Simulation summary

* orthorhombic Cs2AuCl (No. 63): GGA-PBEsol bulk modulus 13 GPa
* orthorhombic InBSb2 (No. 21): GGA-PBEsol bulk modulus 53 GPa
* MnCo2Al4 (R-3m): MACE-MPA-0 (machine-learned potential) (remark: not the ground state) bulk modulus 132 GPa
* tetragonal ordered Ba2Sb0.5P0.5 (No. 123): GGA-PBEsol bulk modulus 29 GPa
* In4GaP4Sb (Imm2): PET-MAD-S 1.6 (machine-learned potential) bulk modulus 62 GPa
* monoclinic LiSc2TaO6 (No. 14): GGA-PBEsol bulk modulus 113 GPa
* tetragonal BVO4 (No. 141): GGA-PBEsol bulk modulus 274 GPa
* tetragonal CaAg3Ga (No. 107): GGA-PBEsol bulk modulus 71 GPa
* cubic Cs3SeO4H (No. 215): PBEsol+D3 bulk modulus 26 GPa
* tetragonal NiCu2Pt (No. 123): EAM (force field) bulk modulus 180 GPa
* Cs3RbBr4 (Cmmm): GGA-PBEsol bulk modulus 13 GPa
* cubic YAgZn2 (No. 225): PET-OMat-S (machine-learned potential) bulk modulus 72 GPa
* MgZn6O7 (Imm2): GGA-PBEsol bulk modulus 141 GPa
* orthorhombic Bi2OTe2 (No. 36): GGA-PBEsol bulk modulus 35 GPa
* rhombohedral La2YAlO6 (No. 148): GGA-PBEsol bulk modulus 155 GPa
* cubic LaYAgZn (No. 216): HSE06 hybrid DFT bulk modulus 56 GPa
* rhombohedral GaGeBi (No. 166): GGA-PBEsol bulk modulus 47 GPa
* monoclinic zirconium(IV) telluride (ZrTe2) (No. 11): PET-OMAD-S (machine-learned potential) bulk modulus 57 GPa
* Hf3WC4 (Pm-3m): GGA-PBEsol bulk modulus 287 GPa
* cubic LiGaC (No. 216): WC bulk modulus 129 GPa
* orthorhombic BaSrCu2Cr2As4 (No. 21): SevenNet-l3i5 (machine-learned potential) bulk modulus 54 GPa
* Li2CdSiTe4 (I-42m): GGA-PBEsol bulk modulus 30 GPa
* Cs3KS2 (P-4m2): GGA-PBEsol bulk modulus 16 GPa
* VCu2Pd (I4/mmm): SevenNet-0 (machine-learned potential) bulk modulus 137 GPa